Q: What does optPBE-vdW give for Mg-site Mo in huanzalaite (MgO<sub>4</sub>W) (1 in 4)?
A: The net spin magnetization integrated over the cell is 3.942 μ_B.